Calculated properties

formula & system & functional & remark & log10 of the forward rate constant from the adsorbed state (s⁻¹) at 250 °C \\
\hline
bare TiN(100) slab & reaction [C5H4N]* + Ru(PhEt)(Et-chd) → [C5H4N]Ru(PhEt)* + Et-chd (Ru(PhEt)(Et-chd) = (1-ethyl-1,4-cyclohexadiene)(ethylbenzene)ruthenium) at a full inhibitor layer of pyridine (bound by pyridine → C5H4N* + ½ H2; 4.5 per nm²), less one molecule per cell,, 1.78 nm² periodic slab, gas held at 10 Pa & transition-state theory on optB88-vdW//r2SCAN+rVV10 & not checked against measurements; from a constrained structure, not a true saddle; its electronic state is in doubt; with estimated vibrations & -35.5 \\